First-principles data

1. cubic NaTaF6 (Fm-3m): LDA calculated smallest direct gap 6.444 eV
2. trigonal CoPtNi (P3m1), -1.5% biaxial strain in the (11-20) plane: r²SCAN net moment 0.96 μB/atom